- CaF2 (space group Fm-3m), P migration by the interstitial mechanism, fluorite-type, charge +5: HSE06 hybrid DFT (remark: 7 of the search's elastic bands or relaxations gave no result, which could hide a lower path; In r2SCAN a form with the displaced host atom further from the guest, or the host further rearranged, lies up to 0.1 eV below the lowest compact form; In r2SCAN the search met a form with two or more host atoms on other elements' sites, 2.6 eV under the path's top) 3D migration energy barrier E_m 2.91 eV